DFT results

| crystal | symmetry | theory | electron effective mass [electron masses] | lab value |
|---|---|---|---|---|
| perovskite cesium calcium fluoride | - | WC | 0.44 | - |
| SnSiO4 | Pc, monoclinic | PBE+D3(BJ)+SOC | 0.59 | - |
| alpha-quartz silica | P3221, trigonal | GLLB-SC | 0.53 | SiO2 (amorphous): electron mass 0.5 m_e (film, tunnelling effective mass, thermally grown thin oxide, Fowler-Nordheim tunnelling) |
| In2AlN3 | Cmcm, orthorhombic | LDA | 0.10 | - |
| Al4Bi3GaO12 | R3, rhombohedral | r2SCAN | 0.63 | - |
| Hf2ZrSiO8 | C222 | r2SCAN | 0.82 | - |
| aluminum sulfide | R-3c, rhombohedral | PBE | 0.46 | - |
| Al2SbAs | R3m, rhombohedral | PBE | 0.09 | - |